Calculated properties

crystal & symmetry & system & theory & remark & result \\
\hline
HfO2 & Pca21 & H at an interstitial site (H(i)), charge 0, spin 1/2, about C1 symmetry, nucleus: Hf with 7 O at 2.03 to 2.27 Å, 4.66 Å from the atom with the most spin & PBEsol on HSE06 geometries & this charge is never the stable one; the electron may be partly the host's own & Voronoi spin population of the atom 0.007 electrons \\
4H-CSi & - & Ti–vacancy complex (Ti(Si)–V(Si)), 4H polytype, charge -2, spin 1, on the hexagonal site of Si and the quasi-cubic site of Si, about Cs symmetry, nucleus: Si with 4 C at 1.83 to 1.91 Å, 1.83 Å from the atom with the most spin, mean of 2 alike, the 3rd highest in isotropic coupling's size of 3 such & r2SCAN on HSE06 geometries & - & Voronoi spin population of the atom 0.008 electrons \\
beta-N4Si3 & P63/m & As atom occupying a Si lattice site (As(Si)), charge -2, spin 1/2, about C1 symmetry, nucleus: Si with 4 N at 1.70 to 1.76 Å, 2.91 Å from the atom with the most spin & PBEsol on HSE06 geometries & this charge is never the stable one & Voronoi spin population of the atom 0.015 electrons \\
Si-I & - & Te–vacancy complex (Te(Si)–V(Si)), charge +1, spin 1/2, about Cs symmetry, nucleus: Si with 4 Si at 2.35 to 2.36 Å, 3.83 Å from the atom with the most spin, mean of 2 alike & HSE06 & - & Voronoi spin population of the atom 0.038 electrons; PAW-sphere s spin population of the atom 0.003 electrons; Np↑ − Np↓ in the atom's PAW sphere 0.014 electrons; d contribution to the site's PAW-sphere spin magnetisation 0.001 electrons \\
low quartz (O2Si) & - & Al–N complex (Al(Si)–N(O)), charge +1, spin 1/2, about C1 symmetry, nucleus: Si with 4 O at 1.59 to 1.65 Å, 4.19 Å from the atom with the most spin & r2SCAN on HSE06 geometries & - & Voronoi spin population of the atom 0.002 electrons \\
wurtzite ZnO & P63mc & Au on Zn's site, charge +2, spin 1/2, about Cs symmetry, nucleus: Au with 5 O at 2.01 to 2.31 Å, part of the defect, 2.31 Å from the atom with the most spin & PBEsol on HSE06 geometries & - & Voronoi spin population of the atom 0.149 electrons \\
zinc-blende SiGe & F-43m & C on Si's site next to a vacancy of Si, an ordered alloy, charge +1, spin 1/2, about Cs symmetry, nucleus: Si with 4 Ge at 2.39 to 2.47 Å, 2.47 Å from the atom with the most spin, mean of 2 alike & HSE06 & sensitive to the k-mesh & Voronoi spin population of the atom 0.038 electrons; PAW-sphere s spin population of the atom 0.002 electrons; Np↑ − Np↓ in the atom's PAW sphere 0.009 electrons; d contribution to the site's PAW-sphere spin magnetisation 0.002 electrons \\